Calculated properties

EuF6GaLi [P-31c] was studied in r2SCAN shifted to the HSE06 gap, where its theoretical E_onset − Eg equals 1.75 eV, its absorption threshold for vertical transitions at α = 10 μm⁻¹ equals 5.19 eV, its direct-transition absorption coefficient α(589 nm) equals 0.00 per μm and its theoretical maximum power conversion efficiency of a 0.5 μm thick solar cell from direct absorption equals 5.0 %.